We ran PET-OMat-S (machine-learned potential) on a neutral sulfur vacancy (VS) in a sheet of WSSe (vs. pure elements, 36 atoms/cell) and found that its formation enthalpy is 3.2 eV.
We ran DFT-PBEsol on the (110) face of tetrataenite (FeNi) (7.0 Å thick film) and found that its electron work function is 4.7 eV.
We ran TPSS on a CsCNS(100) slab (Pnma) (4.1 Å thick film) and found that its electron affinity χ is 1.4 eV.
When Cu₂NI (I-4m2) is calculated with DFT (LDA), the formation energy is 0.2 eV atom⁻¹.